First-principles data

HSE06 hybrid DFT run on LiNa3B4C4 in P-6m2 finished: E_form = -0.1 eV atom⁻¹